First-principles data

1. amorphous indium gallium oxide with an atomic In:Ga ratio of 1:5, Ga atom (bonded to 4 O; 3.51 Å from the defect) at an O vacancy (charge 0; the missing O was bonded to 1 In and 2 Ga; nearest metals Ga at 1.4 Å, In at 1.7 Å, Ga at 2.6 Å, Ga at 3.5 Å and Ga at 3.5 Å): LAK on r2SCAN geometries (remark: such values missed their lab check; a learned potential made the glass; includes a lasting rearrangement of the glass) quadrupole interaction constant C_Q of the ⁷¹Ga nucleus 16.6 MHz
2. pristine Cu2O(111), C atom (in C3H7Cl2Si; bonded to 2 H, C and Si) of reacted Si(nPr)Cl3 (split into C3H7Cl2Si (on Cu and O) and Cl (on Cu)), at a coverage of 0.81/nm²: r2SCAN+rVV10 (remark: another termination may be more stable; the surface is metastable, as it has a lower form; includes a rearrangement of the slab; other products may be lower) C–H bond length 1.10 Å, C–C bond length 1.54 Å, C–Si bond length 1.84 Å, vertical offset Δz from the highest non-H atom of the pre-adsorption surface 2.9 Å
3. RhAl (Pm-3m, cubic), vacancy-assisted gallium migration, on the Al sublattice, in a pair with one Al vacancy: r²SCAN (remark: not checked against measurements) vacancy–solute binding energy, positive for attraction 0.12 eV
4. aqueous reaction in which the HO2⁻ anion oxidizes the silicon–germanium bond of the SiGe model cluster SiH2(GeH3)-GeH3, stepwise oxidation mechanism, 4 additional explicit waters, etchant concentration 1 mol/L: r2SCAN-D4/SMD//B3LYP-D4 (remark: this method missed its lab check; the change with temperature is unreliable; ωB97M-V's barriers for Ge and SiGe are far above those from measured etch rates) decadic logarithm of the Eyring–Polanyi rate per bond in s⁻¹ at 80 °C with etchant at 1 mol dm⁻³ 5.9
5. OH-terminated amorphous InGaZnO4 (6.9 OH nm⁻²), band of the torsion of CH3 bonded to C (2 modes per cell) at the reacting site before the step O-SiH2(NHtBu)* + H2O → O-SiH2(OH)* + tBuNH2 (earlier: SiH2(NHtBu)2 binds at O-H and loses NHtBu as tBuNH2), 1.2 nm² supercell: r2SCAN+rVV10 (remark: such values missed their lab check in r2SCAN+rVV10; one small patch, and a learned potential made the glass) minimum harmonic wavenumber among the band's modes 304 cm⁻¹, harmonic wavenumber of the highest mode in the band 314 cm⁻¹
6. 2H-MoSe2 (P63/mmc) with F on 2.08% of the Se sites (6.7×10²⁰ cm⁻³), bulk layered crystal, periodic array of neutral dopants, at the undoped r2SCAN+rVV10 lattice, a competing form, site symmetry 3m: r2SCAN+rVV10 (remark: not checked against measurements) energy relative to the preferred form with site symmetry m 0.21 eV, average distance from F to its nearest neighbors 2.273 Å, distance of F from the ideal lattice position 0.41 Å, net magnetic moment per dopant 0.92 Bohr magnetons
7. amorphous In-Ga-Zn oxide (In:Ga:Zn = 1:4:1), O atom (bonded to 2 Ga and 1 Zn; 3.48 Å from the defect) at interstitial H (charge +1; as a hydroxyl; nearest metals Ga at 2.3 Å, Ga at 2.6 Å, In at 2.7 Å, Zn at 3.0 Å and Ga at 3.2 Å): r²SCAN (remark: not checked against measurements; a learned potential made the glass; without the cell's charged background, about 0.2 eV higher per unit of positive charge; with the core hole its sign may differ) initial-state O 1s core-level binding energy shift relative to the O average in the defect-free film -0.34 eV, initial-state ΔBE(O 1s) vs. the same atom without the defect 0.04 eV
8. amorphous gallium zinc oxide with an atomic Ga:Zn ratio of 1:1, Zn atom (bonded to 4 O at 1.89 to 2.06 Å), quenched, defect-free, sample ID 8: r2SCAN with semicore states (remark: such values missed their lab check; a learned potential made the glass) ⁶⁷Zn quadrupolar coupling constant C_Q 16.5 MHz